rhombohedral perovskite AlLaO3, tantalum substituting for lanthanum by DD-RSH-CAM => shortest Ta–O separation, defect charge -1 2.11 Å, Ta displacement from the ideal lattice site, charge state -1 0.91 Å